Calculated properties

* Ru/Si-terminated CsCl-type RuSi(110) precovered with 6.2 P per nm², with SiCl adsorbed, surface cell area 0.97 nm²: rev-vdW-DF2 net Bader charge on the adsorbate 0.42 e, work function change on adsorption -0.07 eV, highest harmonic wavenumber of the adsorbate 578 cm-1